| formula | space group | system | theory | result |
|---|---|---|---|---|
| tetragonal MnMoCo2Ni4 | P4/mmm | superlattice with 1/1 periodicity | DFT-PBEsol | DOS within ~0.4 eV of E_F 0.999 states/eV per atom; spin polarisation in the vicinity of the Fermi level 7.27 %; highest spin moment of any atom 3.096 μ_B; magnetocrystalline anisotropy energy (MAE, easy axis positive) 0.003 meV per atom; K_MCA (> 0 for an easy axis) 0.050 MJ/m³; m_L (most magnetic element) 0.022 μ_B |
| ZnInPO | Pmc21 | - | DFT (LDA) | DOS within ~0.4 eV of E_F 0.104 states/eV per atom |
| AuCd-type MoPt | - | - | TM | DOS within ~0.4 eV of E_F 0.674 states/eV per atom |
| monoclinic Pd2Pb2SeS | P2_1 | superlattice with 4/4 periodicity | rMS-RPBEl | DOS within ~0.4 eV of E_F 0.290 states/eV per atom |
| trigonal TiNbCoNiCu2 | P-3m1 | superlattice with 2/2 periodicity | DFT-PBEsol | DOS within ~0.4 eV of E_F 0.921 states/eV per atom |
| cubic CdO (cadmium oxide) | Fm-3m | - | rev-vdW-DF2 | DOS within ~0.4 eV of E_F 0.306 states/eV per atom |
| tetragonal Y3ZrIr4 | P4/mmm | - | MS0 | DOS within ~0.4 eV of E_F 0.441 states/eV per atom |
| tetragonal Ni2B (dinickel boride) | I4/mcm | - | HSE12s | DOS within ~0.4 eV of E_F 0.354 states/eV per atom |
| tetragonal Sc2HfTiRu2Co2 | P4mm | superlattice with 1/1 periodicity | DFT-PBEsol | DOS within ~0.4 eV of E_F 0.482 states/eV per atom; spin polarisation in the vicinity of the Fermi level 3.36 %; highest spin moment of any atom 0.376 μ_B |
| tetragonal Co3Ga | I4/mmm | - | DFT (LDA) | DOS within ~0.4 eV of E_F 1.465 states/eV per atom; spin polarisation in the vicinity of the Fermi level -48.82 %; highest spin moment of any atom 1.394 μ_B |
| U2SbAsSe2 | P21/m | 2 + 2 superlattice | DFT-PBEsol | DOS within ~0.4 eV of E_F 1.833 states/eV per atom; spin polarisation in the vicinity of the Fermi level 81.28 %; highest spin moment of any atom 2.119 μ_B |
| rhombohedral TiNi4 | R-3m | - | DFT-r2SCAN | DOS within ~0.4 eV of E_F 1.157 states/eV per atom; spin polarisation in the vicinity of the Fermi level -47.22 %; highest spin moment of any atom 0.807 μ_B |